Simulation summary

With PET-OMAD-S (machine-learned potential), we obtain for MgAg$_{2}$SiS$_{4}$ [Pmn2$_{1}$, orthorhombic] a Hill-averaged shear modulus G$_{H}$ of 16.58 GPa, a modulus of elasticity (Hill average) of 45.58 GPa, a highest Γ-point phonon frequency of the simulation cell of 517.1 cm-1, a Hill-averaged Poisson ratio of 0.375, a polycrystalline P-wave velocity of 4.601 km/s and a shear sound speed (polycrystalline) of 2.058 km/s.
Calculations on AgAlS$_{2}$ [P3m1, trigonal] (biaxially strained by +1% in the (10$\bar{1}$0) plane) with PET-OMAD-S (machine-learned potential) yield an E(ε) − E(0) of 1.766 meV/atom and a mean in-plane stress σ$_{∥}$ (positive = tensile) of 1.615 GPa.
With DFT (LDA), we obtain for TiFe$_{4}$S$_{4}$ [I4/m, tetragonal] a mean density of states in a window of roughly ±0.4 eV centred on E$_{F}$ of 0.946 states/eV per atom, a spin polarisation in the vicinity of the Fermi level of -33.81 % and a largest on-site spin moment of 2.584 μB.
Calculations on W$_{2}$CrS$_{4}$Se$_{2}$ [P3m1, trigonal] with r2SCAN+rVV10 yield a unit cell dimension a of 3.176 Å, a unit-cell edge length c of 19.49 Å, a calculated density of 6.886 g/cm³ and an average nearest-neighbour interatomic distance of 2.408 Å.
With DFT (r2SCAN), we obtain for VFe$_{4}$AlGe$_{2}$ [R$\bar{3}$m, rhombohedral] (in the unit cell of VFe$_{4}$AlSi$_{2}$) a lowest zone-center optical phonon frequency (negative if imaginary) of 187.9 cm-1.
Calculations on Cs$_{2}$PbCl$_{2}$At$_{2}$ [I4/mmm, tetragonal] (P = 1.5 GPa) with DFT (LDA) yield a lowest zone-center optical phonon frequency (negative if imaginary) of 21.82 cm-1.
With BEEF-vdW, we obtain for K$_{2}$TeI$_{4}$ [I4/mmm, tetragonal] a single-crystal elastic constant C13 of 2.71 GPa, a single-crystal elastic constant C33 of 15.13 GPa, a single-crystal elastic constant C44 of 2.48 GPa, a Hill-averaged Poisson ratio of 0.298, a polycrystalline P-wave velocity of 2.007 km/s and a shear sound speed (polycrystalline) of 1.077 km/s.
Calculations on GaAl3P3Sb [Cm] (-2% uniaxial strain along [010]) with HISS yield a V/N of 22.0 Å³ per atom.
With HISS+SOC, we obtain for Na₂CaHfTe₄ [P2/m] (-1.6% isotropic strain within the (001) plane) a theoretical band-gap energy of 0.78 eV.
Calculations on Li3AgTe [P63/m] with optB88-vdW yield a mean density of states in a window of roughly ±0.2 eV centred on E$_{F}$ of 0.276 states/eV per atom.
With MS2, we obtain for VCoSi [F-43m] a CBM effective mass of 0.42 m_0.
With MACE-MPA-0 (machine-learned potential), we obtain for LaYO$_{2}$ [R$\bar{3}$m, rhombohedral] a Hill-averaged shear modulus G$_{H}$ of 45.16 GPa, a modulus of elasticity (Hill average) of 118.0 GPa, a single-crystal elastic constant C11 of 151.7 GPa, a single-crystal elastic constant C12 of 60.72 GPa, a single-crystal elastic constant C13 of 72.00 GPa and a single-crystal elastic constant C33 of 223.1 GPa.
With DFT (r2SCAN), we obtain for Sc$_{2}$MnAuC [P4/mmm, tetragonal] (P = 6 GPa) (remark: not the ground state) a lowest zone-center optical phonon frequency (negative if imaginary) of 83.29 cm-1.
With DFT-PBEsol, we obtain for Cs$_{2}$PbO$_{3}$ [Cmc2$_{1}$, orthorhombic] a lowest zone-center optical phonon frequency (negative if imaginary) of 42.45 cm-1.
Calculations on Rb2PbAs2 [Ibam] with optB88-vdW yield a ΔE$_{f}$ of -0.34 eV atom⁻¹.
Calculations on KAlC$_{2}$O$_{6}$ [R$\bar{3}$, rhombohedral] with DFT-PBEsol yield a ΔE$_{f}$ of -2.02 eV atom⁻¹.
Calculations on TiNb$_{2}$Mn$_{3}$ [P4/mmm, tetragonal] (+1% [100] uniaxial strain) with r2SCAN+rVV10 yield a mean density of states in a window of roughly ±0.2 eV centred on E$_{F}$ of 0.522 states/eV per atom, a spin polarisation in the vicinity of the Fermi level of -47.83 % and a largest on-site spin moment of 0.566 μB.
With hybrid DFT (HSE06), we obtain for NaSc₂BiO₆ [R3] a ΔE$_{f}$ of -2.37 eV atom⁻¹.
With PET-OMat-S (machine-learned potential), we obtain for ZrIrZnIn [F-43m] (+2% uniaxial strain along [110]) a V/N of 17.7 Å³ per atom.
Calculations on ordered Ba$_{2}$SeBr$_{0.5}$Cl$_{1.5}$ [Cm, monoclinic] with r2SCAN+SOC yield a ΔE$_{f}$ of -2.65 eV atom⁻¹.
Calculations on ordered Ba$_{0.5}$Sr$_{0.5}$F$_{2}$ [P4/mmm, tetragonal] with DFT (r2SCAN) yield a ΔE$_{f}$ of -4.17 eV atom⁻¹.
With DFT-PBEsol, we obtain for InPS$_{2}$Se$_{2}$ [C2, monoclinic] a directionally averaged hole effective mass (harmonic mean) of 0.640 m_0, a Hill-averaged shear modulus G$_{H}$ of 11.46 GPa, a modulus of elasticity (Hill average) of 28.91 GPa, a Hill-averaged Poisson ratio of 0.261 and a polycrystalline P-wave velocity of 2.985 km/s.
Calculations on TaPd [P4/mmm] with PET-OMat-S (machine-learned potential) (remark: without LO-TO splitting) yield a highest optical phonon frequency at Γ of 170 cm-1.
With OFR2, we obtain for Hf$_{3}$Zn$_{2}$In [P4/mmm, tetragonal] a V/N of 18.5 Å³ per atom.
With DFT (r2SCAN), we obtain for Be$_{2}$ZnSe$_{3}$ [Cc, monoclinic] (biaxially strained by +1.2% in the (001) plane) a longest Be bond length in the first coordination shell of 2.291 Å and a lattice strain Δd/d$_{0}$ of the (001) planes of -0.550 %.
With PET-OMat-S (machine-learned potential), we obtain for LiMg2Ir3Ni3Ga3 [Imm2] a V/N of 13.4 Å³ per atom.
Calculations on K$_{2}$Li$_{2}$SnSe$_{4}$ [C2/m, monoclinic] with hybrid DFT (HSE06) yield a ΔE$_{f}$ of -1.06 eV atom⁻¹.
With Stillinger-Weber (force field), we obtain for HgZn3SeTe3 [Amm2] a bulk modulus B$_{0}$ of 63 GPa.
With DFT-PBEsol, we obtain for Zr$_{4}$AlSn [I422, tetragonal] a V/N of 21.3 Å³ per atom.
Calculations on NaCu3O2 [P-3m1] with DFT-PBEsol yield a single-crystal elastic constant C44 of 3.55 GPa.
With hybrid DFT (HSE06), we obtain for Ti4GaGe [P4/mmm] (on the lattice of V4GaGe) a mean density of states in a window of roughly ±0.2 eV centred on E$_{F}$ of 0.359 states/eV per atom.
Calculations on Pb$_{2}$FeWO$_{6}$ [Fm$\bar{3}$m, cubic] (in the unit cell of Ba$_{2}$FeWO$_{6}$) with PBEsol+DMFT yield a maximum PM-phase persistent d-shell moment of 3.829 μB and a highest instantaneous on-site magnetic moment of the d electrons of 3.860 μB.